Computed values

formula; case; method; remark; XPS chemical shift ΔEb of the In 3d level relative to its mean in the defect-free film [eV]
amorphous InGaZnO4 of low density (5.24 g/cm³); "In atom (with a share of the trapped electrons; neighbours O at 2.29, 2.41 and 2.50 Å; nearest metal Zn at 3.04 Å; 2.51 Å from the defect) at interstitial H (charge -1; as a hydroxyl; nearest metals In at 2.5 Å, In at 2.7 Å, Zn at 2.8 Å, In at 2.8 Å and In at 3.1 Å)"; r2SCAN ΔSCF; "not checked against measurements; a learned potential made the glass; metals trap two of the electrons, and in HSE06 such forms are almost never as stable as charge +1; includes a lasting rearrangement of the glass; without the cell's charged background, about 0.2 eV higher per unit of positive charge"; -0.32